DFT results

## amorphous InGaZnO4 with a low mass density of 4.75 g cm⁻³, O atom (bonded to 1 In and 2 Ga; 3.32 Å from the defect) at an O vacancy (charge +2; the missing O was bonded to 3 In and 1 Ga; nearest metals In at 2.4 Å, In at 2.6 Å, Ga at 2.7 Å, In at 3.0 Å and Zn at 3.6 Å)
LAK on r²SCAN geometries results
remark: such values missed their lab check; a learned potential made the glass; the structure isn't a minimum in HSE06; includes a lasting rearrangement of the glass
¹⁷O NMR quadrupolar coupling parameter C_Q: 3.40 MHz

## a-InGaZnO (In:Ga:Zn = 2:2:1), O atom (bonded to 2 In, 1 Ga and 1 Zn; 3.95 Å from the defect) at interstitial H (charge -1; as a hydroxyl; nearest metals In at 2.6 Å, In at 2.6 Å, In at 2.7 Å, Ga at 2.8 Å and In at 2.8 Å)
LAK on r²SCAN geometries results
remark: such values missed their lab check; a learned potential made the glass; it may ionize in a larger cell; metals trap two of the electrons, and in HSE06 such forms are almost never as stable as charge +1
¹⁷O NMR quadrupolar coupling parameter C_Q: -1.44 MHz